First-principles data

Y4Ni17Ru3(10-10) surface (P-62m, no. 189) | r2SCAN | γ_surf 2.08 J m⁻²
Sr3As2S6 (R3c) | HSE06 | calculated energy band gap 2.89 eV
Sr4Mg2RuO4 (I4/mmm, no. 139) | r²SCAN+rVV10 | site magnetic moment (max.) 0.53 μB | magnetisation μ0M 0.00 T | energy gain of the FM state over the most stable alternative spin configuration -11 meV per magnetic atom
Li2CuNbS4 (P-42m, no. 111) | r2SCAN | net spin moment 0.00 μB per atom
elpasolite Rb2NaInF6 | r2SCAN | calculated energy band gap 6.46 eV
In2GeTe (P-4m2, no. 115), face: (0 0 1) | r²SCAN+rVV10 | weighted surface energy of the Wulff shape 0.58 J m⁻² | relative area of the most exposed facet family in the Wulff construction 57 % | flatness of the minimum-surface-energy crystal shape 1.04 | crystal elongation from the Wulff construction 1 | sphericity of the Wulff shape 0.95 | formation energy of a 5 nm nanoparticle -0.053 eV atom⁻¹
Pd6Hg2Sb (Cmmm), (041) surface | r2SCAN | vacuum work function 4.72 eV
Nd11Ni4In9(110) surface (Cmmm, no. 65) | r2SCAN (remark: on (110), next to In and Nd) | r2SCAN activation energy for dissociation of adsorbed N2 2.00 eV | N2 dissociation TS energy (r2SCAN) -1.070 eV | EFS(N2 dissociation, adjacent fragments, r²SCAN) -4.17 eV
Sc2GaAs(010) surface (Cmcm, no. 63) | r2SCAN | γ_surf 0.82 J m⁻²
ScInAl2O6 (P21/m, no. 11) | r2SCAN | formation energy -3.06 eV atom⁻¹
Na3Li2Cu5O6F2 (P21/m) | r2SCAN | bulk modulus B0 54 GPa
ScTiC2 (I41/amd) | r2SCAN | ρ_calc 4.28 g/cm3 | energy above the convex hull of competing phases 185 meV per atom | atomization energy per atom 6.58 eV atom⁻¹ | density of states at the Fermi energy 0.44 per eV per atom
ZnGa2SiAs4 (I-42m, no. 121) | r2SCAN | volume 22.1 Å³ per atom
alpha-quartz BeF2(01-12) surface | r²SCAN+rVV10 | γ_surf 0.92 J m⁻²
ScTaO4 (C2/m, no. 12) | r2SCAN | formation energy -3.45 eV atom⁻¹
Zr3TiIn4Si6Te2 (Amm2, no. 38) | r2SCAN | net spin moment 0.00 μB per atom